Simulation summary

WC predicts that tantalum incorporated on the aluminum sublattice (site 2 of 2) in D022 vanadium trialuminide (space group I4/mmm, #139) (1 of 27 replaced) has a DOS within ~0.4 eV of EF of 0.433 states/eV per atom.
BEEF-vdW predicts that ZrCoCu2 (space group I4/mmm, #139) has a DOS within ~0.4 eV of EF of 0.362 states/eV per atom.
HSE06 gives BaCaMg (space group C2/m) a DOS within ~0.4 eV of EF of 0.995 states/eV per atom.
r2SCAN+SOC predicts that a neutral interstitial hydrogen atom in SrW4O12 (space group Im-3m, #229) (supercell of 34 atoms) (remark: doubtful: the cell's symmetry or starting geometry may have kept it from a lower structure) has a DOS within ~0.4 eV of EF of 0.206 states/eV per atom.
HSE06 gives ruthenium incorporated on the iridium sublattice (next to 8 Ir and 4 Ni) in Ir3Ni4 (space group I4/mmm, #139) (1 of 15 replaced) a DOS within ~0.4 eV of EF of 0.798 states/eV per atom.
GGA-PBEsol gives a neutral Al-on-Ti antisite (6-fold site) in Ti3Al3Si2C4 (space group P-3m1) (48-atom cell) a DOS within ~0.4 eV of EF of 0.280 states/eV per atom.
vdW-DF2 predicts that magnesium incorporated on the silver sublattice (next to 12 Ag) in Ag3Cu4 (space group R-3m, #166) (Mg doping level: 16.7%) has a DOS within ~0.4 eV of EF of 0.282 states/eV per atom.
r2SCAN+SOC predicts that a neutral vacant strontium site (8-fold site) in Sr5Ga2Sn (space group Fmmm, #69) (supercell of 32 atoms) has a DOS within ~0.4 eV of EF of 0.671 states/eV per atom.
r²SCAN predicts that a neutral iridium-on-gallium antisite defect (11-fold site) in ZrIrGa5 (space group P4/mmm, #123) (supercell of 28 atoms) has a DOS within ~0.4 eV of EF of 0.318 states/eV per atom.
BEEF-vdW gives zinc incorporated on the gallium sublattice in PdNiGa (space group P4/nmm, #129) (1 of 8 replaced) a DOS within ~0.4 eV of EF of 0.712 states/eV per atom.
optPBE-vdW gives a neutral vacant rhodium site (13-fold site) in Rh3Al (space group P4/mbm, #127) (supercell of 32 atoms) a DOS within ~0.4 eV of EF of 0.910 states/eV per atom.
optPBE-vdW gives La6GeBi2Te3 (space group C2/m, #12) a DOS within ~0.4 eV of EF of 0.431 states/eV per atom.